Simulation summary

| Compound | Space group | Theory | Remark | Volume [Å³ per atom] |
|---|---|---|---|---|
| Li6Ac2As3P | Cm | r2SCAN+D3(BJ)-ATM | - | 19.8 |
| CaMgAu4In2 | C2/m | GGA-PBEsol | - | 19.6 |
| SrNiSi2 | P21/m | SevenNet-0 (machine-learned potential) | - | 18.5 |
| CdHg2Te3 | Cc | GGA-PBEsol | - | 34.4 |
| W2Pt4Ni3 | C2/m | PET-OMat-S (machine-learned potential) | - | 14.0 |
| Mn4Co4Si3Ge | Pm | PET-OMat-S (machine-learned potential) | - | 12.2 |
| Mg2La4IrRh5Ga8 | Fmm2 | PET-OMAD-S (machine-learned potential) | doubtful: it relaxed to a cell whose proportions differ from the given one's by over 8% | 19.0 |
| Sr6SnGeO2 | Imm2 | HSE06 | - | 26.8 |
| LiBa3SrBi3O12 | R-3m | r²SCAN | - | 15.2 |
| LaAg2Al2 | I4/mmm | GGA-PBEsol | - | 20.9 |
| MnAg3S4 | I-42m | r²SCAN | - | 21.6 |
| Pd5Ag | C2/m | HISS | - | 15.4 |
| TiNbCAs | P-6m2 | GGA-PBEsol | - | 13.4 |
| ZnIr2Sn2 | P-3m1 | r2SCAN+rVV10 | - | 17.9 |
| Ta3VMn2Os2 | I4mm | MACE-MPA-0 (machine-learned potential) | - | 14.7 |
| Y2Hf2Ir3 | R-3m | GGA-PBEsol | - | 20.4 |